With r²SCAN+rVV10, we obtain for In5As3Se3 [Pmm2, no. 25] an elastic tensor component C11 of 81.7 GPa, an elastic tensor component C12 of 13.9 GPa, an elastic tensor component C13 of 28.2 GPa, an elastic tensor component C22 of 78.7 GPa, an elastic tensor component C23 of 28.6 GPa and an elastic tensor component C33 of 51.5 GPa.

Calculations on Na2BeGeAs2 [P3m1, no. 156] with r2SCAN yield an electron effective mass in the ab plane of 0.38 mₑ and an electron effective mass along c of 0.45 mₑ.

Calculations on Hf5Al3 [P63/mcm, no. 193] with r2SCAN yield a N(E_F) with SOC of 0.81 per eV per atom and a SOC-corrected cohesive energy of 5.46 eV per atom.

Calculations on C6H6NNaO3S [P21/c, no. 14] with r²SCAN+rVV10 shifted to the HSE06 gap yield a b-axis refractive index at 589 nm of 1.70, a refractive index at 589 nm nearly normal to the ab plane of 1.72 and an index of refraction at 589 nm along a principal axis tilted 7° from a of 1.86.